chalcopyrite cadmium germanium arsenide, silver incorporated on the germanium sublattice (Ag_Ge), 1 in 8 / LAK (remark: doubtful: it includes the strain energy of another functional's geometry) / substitutional energy 2.22 eV
Y2Sb (space group I4/mmm), Si substituting for Sb, 1 in 10 / PET-MAD-S 1.6 (machine-learned potential) / substitutional energy 0.98 eV
HfRuPtSi2 (space group I-4m2), Cu substituting for Pt, 1 in 5 / r2SCAN meta-GGA / substitutional energy 1.52 eV
Ba4SrAu2O8 (space group I4/mmm), Na substituting for Ba, 1 in 12 / r2SCAN meta-GGA / substitutional energy 3.74 eV
cubic ZrTiMoCu (space group F4̄3m), hafnium incorporated on the titanium sublattice (Hf_Ti), 1 in 8 / HSE06 hybrid DFT (remark: doubtful: it includes the strain energy of another functional's geometry) / substitutional energy 0.00 eV
SrInB2O6 (space group R-3), Sn substituting for In, 1 in 4 / optPBE-vdW (remark: doubtful: it includes the strain energy of another functional's geometry) / substitutional energy -1.83 eV
triclinic Pb₇S₄Se₃ (space group P1), arsenic incorporated on the selenium sublattice (As_Se) (site 2 of 3), 1 in 6 / DFT (PBEsol) (remark: doubtful) / substitutional energy 1.31 eV
hexagonal YPt₂Ni₃ (space group P6/mmm), dysprosium incorporated on the yttrium sublattice (Dy_Y), 1 in 6 / PET-OMat-S (machine-learned potential) / substitutional energy -0.03 eV
orthorhombic TiPdSi (space group Pnma), niobium incorporated on the titanium sublattice (Nb_Ti), 1 in 8 / r2SCAN-L / substitutional energy 0.44 eV
Ba3SnN (space group Pm-3m), In substituting for Sn, 1 in 8 / DFT (PBEsol) / substitutional energy 0.83 eV
In3Ga3N5As (space group Cm), C substituting for N (site 4 of 5), 1 in 15 / HSE06 hybrid DFT (remark: doubtful: it includes the strain energy of another functional's geometry) / substitutional energy 1.08 eV
tetragonal CoNi₂Cu (space group P4/mmm), palladium incorporated on the copper sublattice (Pd_Cu), 1 in 8 / r2SCAN meta-GGA / substitutional energy 0.03 eV
B-type lutetium oxide, phosphorus incorporated on the oxygen sublattice (P_O) (site 2 of 5), 1 in 18 / DFT (PBEsol) / substitutional energy 7.51 eV
tetragonal AgCu₅P (space group P4/mmm), oxygen incorporated on the phosphorus sublattice (O_P), 1 in 4 / HSE06 hybrid DFT / substitutional energy 0.63 eV
tetragonal ZnGeAs₂ (zinc germanium arsenide) (space group P4̄m2), tin incorporated on the germanium sublattice (Sn_Ge), 1 in 8 / DFT-LDA (remark: doubtful: it includes the strain energy of another functional's geometry) / substitutional energy -0.12 eV
rock salt gallium telluride, boron incorporated on the tellurium sublattice (B_Te), 1 in 16 / DFT-LDA (remark: doubtful: it includes the strain energy of another functional's geometry) / substitutional energy 2.80 eV
monoclinic CuSO₃ (space group C2/m), nitrogen incorporated on the oxygen sublattice (N_O) (2-fold site), 1 in 18 / r2SCAN+D4 (remark: doubtful: it includes the strain energy of another functional's geometry) / substitutional energy 3.87 eV
orthorhombic Ag₂CdSiS₄ (space group Pmn2₁), zinc incorporated on the cadmium sublattice (Zn_Cd), 1 in 4 / DFT (PBEsol) / substitutional energy -0.20 eV
monoclinic BaAg₂SiSe₂Te₂ (space group C2), chlorine incorporated on the selenium sublattice (Cl_Se), 1 in 8 / optB86b-vdW (remark: doubtful: it includes the strain energy of another functional's geometry) / substitutional energy 0.15 eV
α-MoB2 (space group P6/mmm), Ga substituting for Mo, 1 in 8 / r2SCAN+SOC / substitutional energy 2.77 eV
tetragonal CdHgSeTe (space group P4̄m2), sulfur incorporated on the tellurium sublattice (S_Te) (next to 4 Hg), 1 in 8 / r2SCAN meta-GGA / substitutional energy -0.03 eV
Rh4NiIn5 (space group P4/mmm), Pb substituting for In (site 1 of 3), 1 in 20 / r2SCAN meta-GGA / substitutional energy 1.51 eV
rhombohedral Ga₇Te₁₀ (space group R32), copper incorporated on the tellurium sublattice (Cu_Te) (site 1 of 5), 1 in 20 / DFT-LDA (remark: doubtful: it includes the strain energy of another functional's geometry) / substitutional energy 2.40 eV
MgV2HfO6 (space group R3), Zr substituting for Hf, 1 in 4 / r2SCAN meta-GGA (remark: doubtful) / substitutional energy 0.20 eV